Calculated properties

When rhombohedral AuScF6 (R-3) is calculated with DFT (r2SCAN), the density of states within about 0.2 eV of the Fermi energy is 1.092 states/eV per atom.

When triclinic ordered CaAs0.25P2.75 (P1) is calculated with DFT (r2SCAN), the enthalpy of formation is -0.7 eV per atom.

We ran HSE12 on CuMnAs (P4/nmm) (-1% biaxial strain in the (001) plane) (remark: not the ground state; doubtful: it relaxed to a cell whose proportions differ from the given one's by over 8%) and found that its computed E_g is 0.0 eV.

We ran DFT (r2SCAN) on Pd2Au2Zn (I4/mmm) and found that its a-axis length is 2.930 angstrom, its c-axis lattice parameter is 18.10 angstrom, its density ρ is 14.37 g/cm^3 and its mean NN distance is 2.693 angstrom.

When tetragonal TiSiO4 (I-4) ((001) plane strained biaxially by -1.5%) is calculated with DFT (LDA) (remark: doubtful: the cell's symmetry or starting geometry may have kept it from a lower structure), the computed E_g^dir is 4.391 eV.

We ran hybrid DFT (HSE06) on CuAgHgSiSeTe3 (P1) and found that its effective mass of electrons is 0.10 m_e.

When γ′-Co3Ti ((001) plane strained biaxially by -0.75%) is calculated with DFT (r2SCAN) (remark: doubtful), the minimum optical phonon frequency ω_min at the Γ point (imaginary modes negative) is 185.3 cm⁻¹.

When tetragonal GaIr3 (P4/mmm) is calculated with DFT (r2SCAN), the room-temperature resistivity is 15 micro-ohm cm.

When SnPb3S8 (R-3) is calculated with DFT (LDA) (remark: doubtful: the gap is so narrow that the bands may be inverted), the harmonic mean of the directional hole effective masses is 0.177 m_e.

When Ba4Co2Ag2CN (I4/mmm) is calculated with TM, the volume is 24 Å³ per atom.

We ran DFT (r2SCAN) on tetragonal Mg2PdY3 (P4/mmm) and found that its density of states within about 0.2 eV of the Fermi energy is 0.831 states/eV per atom.

We ran DFT (PBEsol) on cubic Al4Ni3Rh (Im-3m) and found that its volume is 12 Å³ per atom.

We ran DFT (LDA) on CrC2 (P6422) (remark: doubtful) and found that its density of states within about 0.2 eV of the Fermi energy is 0.501 states/eV per atom.

We ran HSE06+D3(BJ) on trigonal TiPtTe3S (P3m1) and found that its density of states within about 0.2 eV of the Fermi energy is 0.310 states/eV per atom, its DOS spin polarization near E_F is 73.77 % and its maximum local spin moment is 0.274 Bohr magnetons.

When LuTaSe4 (C2/c) is calculated with N12, the density of states within about 0.4 eV of the Fermi energy is 0.101 states/eV per atom.

We ran LMBJ on Ba4CaSe5 (I4/mmm) (remark: doubtful) and found that its effective mass of electrons is 0.52 m_e.